Computed values

intermetallic MoIr<sub>3</sub> in P6<sub>3</sub>/mmc, #194, biaxial ε<sub>∥</sub> = -0.75%, (0001) plane; PET-OMat-S (machine-learned potential); lowest ω<sub>opt</sub>(Γ) (< 0 if imaginary) 104.2 cm^-1
TlBiSe<sub>2</sub> (thallium bismuth selenide) in R3m, #160; HSE06; lowest ω<sub>opt</sub>(Γ) (< 0 if imaginary) 37.80 cm^-1
CdInAlTe<sub>4</sub> (cadmium indium aluminum telluride) in I-4, #82, using the ZnInAlTe<sub>4</sub> cell parameters; PET-MAD-S 1.6 (machine-learned potential); lowest ω<sub>opt</sub>(Γ) (< 0 if imaginary) 52.58 cm^-1
Cr2Mn3Al in P4/mmm, -1.5% biaxial strain in the (001) plane; HSE06; lowest ω<sub>opt</sub>(Γ) (< 0 if imaginary) 165.3 cm^-1
S1 Se1 Te2 Ti2 in P3m1, #156; r²SCAN+D3(BJ); lowest ω<sub>opt</sub>(Γ) (< 0 if imaginary) 17.40 cm^-1
LuAl<sub>2</sub>Si<sub>2</sub> (lutetium aluminum silicide) in P-3m1, #164, biaxial ε<sub>∥</sub> = -1.6%, (0001) plane; PET-OMat-S (machine-learned potential); lowest ω<sub>opt</sub>(Γ) (< 0 if imaginary) 147.5 cm^-1
Be2 S1 Te3 Zn2 in P-4m2, #115; r2SCAN; lowest ω<sub>opt</sub>(Γ) (< 0 if imaginary) 50.62 cm^-1; average ε<sub>∞</sub> 6.997; direction-averaged n(0) 2.645
CaBiS<sub>3</sub> (calcium bismuth sulfide) in C2/m, #12; PET-OMAD-S (machine-learned potential); lowest ω<sub>opt</sub>(Γ) (< 0 if imaginary) 33.93 cm^-1
C15 TaCo2 in Fd-3m; SevenNet-0 (machine-learned potential); lowest ω<sub>opt</sub>(Γ) (< 0 if imaginary) 57.11 cm^-1
C2 Si1 Zr1 in R3m, #160; PBEsol; lowest ω<sub>opt</sub>(Γ) (< 0 if imaginary) 128.7 cm^-1
Zr2Ta2SiGe in Imma, +2% biaxial strain in the (001) plane; PBEsol; lowest ω<sub>opt</sub>(Γ) (< 0 if imaginary) 60.23 cm^-1
SrGeNb2O8 in C2/m, -3% biaxial strain in the (001) plane, other dimensions held; HSE06; lowest ω<sub>opt</sub>(Γ) (< 0 if imaginary) 47.74 cm^-1
ordered Ge<sub>0.5</sub>Si<sub>0.5</sub>O<sub>2</sub> in Cc, #9; PBEsol; lowest ω<sub>opt</sub>(Γ) (< 0 if imaginary) 30.54 cm^-1; average ε<sub>∞</sub> 2.487; direction-averaged n(0) 1.577
Ti<sub>2</sub>Te (titanium telluride) in P6<sub>3</sub>/mmc, #194; PBEsol; lowest ω<sub>opt</sub>(Γ) (< 0 if imaginary) 74.76 cm^-1
tetradymite-type Bi<sub>2</sub>Te<sub>2</sub>Se in R-3m, #166, -3% uniaxial deformation along [1-100]; LDA; lowest ω<sub>opt</sub>(Γ) (< 0 if imaginary) 42.20 cm^-1
Mg2SeTe in I-42d, at 4.5 GPa; PBEsol; lowest ω<sub>opt</sub>(Γ) (< 0 if imaginary) 40.46 cm^-1; mean κ<sub>lat</sub> (T = 300 K) 2.443 W m-1 K-1; basal-plane (⊥ c) lattice thermal conductivity at T = 300 K 2.489 W m-1 K-1; lattice thermal conductivity in the c direction at 300 K 2.352 W m-1 K-1; isotopically pure lattice thermal conductivity κ<sub>pure</sub> at 300 K, averaged over x, y and z 2.482 W m-1 K-1
SrN6 in Fddd, at 7.5 GPa; PET-MAD-S 1.6 (machine-learned potential); lowest ω<sub>opt</sub>(Γ) (< 0 if imaginary) -46.40 cm^-1
chalcopyrite ZnSiAs<sub>2</sub> in I-42d, #122, pressurized to 2 GPa; PBEsol; lowest ω<sub>opt</sub>(Γ) (< 0 if imaginary) 68.99 cm^-1
Ta3VRh4 in I4/mmm; HSE06; lowest ω<sub>opt</sub>(Γ) (< 0 if imaginary) 70.41 cm^-1
La3YBi4 in Cmmm, +2.25% shear strain between [100] and [001]; PBEsol; lowest ω<sub>opt</sub>(Γ) (< 0 if imaginary) 45.48 cm^-1
BeZn<sub>3</sub>Te<sub>4</sub> (beryllium zinc telluride) in P-43m, #215, biaxial ε<sub>∥</sub> = +1.5%, (111) plane; PBEsol; lowest ω<sub>opt</sub>(Γ) (< 0 if imaginary) 60.65 cm^-1; average ε<sub>∞</sub> 8.651; direction-averaged n(0) 2.941; signed birefringence (n<sub>ε</sub> − n<sub>ω</sub>) -0.029
YTi3Al8 in R3m; PBEsol; lowest ω<sub>opt</sub>(Γ) (< 0 if imaginary) 112.3 cm^-1
cubic Ni<sub>4</sub>N, biaxial ε<sub>∥</sub> = +1.2%, (001) plane; PBEsol; lowest ω<sub>opt</sub>(Γ) (< 0 if imaginary) 115.0 cm^-1
As4 Cd1 Mg1 Si2 in I-4, #82, -1.2% uniaxial deformation along [110]; r2SCAN; lowest ω<sub>opt</sub>(Γ) (< 0 if imaginary) 64.50 cm^-1; average ε<sub>∞</sub> 9.917; direction-averaged n(0) 3.149